Simulation summary

formula, space group, method, remark, electron effective mass m* [m_0]
Au2ZnGeTe2Se2, P1, r2SCAN, doubtful, 0.81
LuNbO4, Cmc2_1, LDA, -, 1.44
Cs3AuCl2, I4/mmm, mBEEF, -, 0.51
KCaIrH6, F-43m, HSE06, -, 0.57
YScGa2O4Se2, I4mm, PBEsol, -, 0.23
MgZn3W4O16, P2, PBEsol, -, 1.44
WMo2S4Te2, Cm, optB88-vdW, -, 0.69
RbYSeTe, R3m, MS2, -, 0.53